DFT results

Crystal  Space group  Case  Theory  Remark  Configurational energy relative to the ordered R3m structure containing 33% unlike pairs [meV/atom]
KBiSSe  P2/m, no. 10  -  r²SCAN-L  doubtful: it includes the strain energy of another functional's geometry  8.313
KBiSTe  R3m, no. 160  ordered R3m structure with 50% unlike-atom pairs  DFT (PBEsol)  -  23.26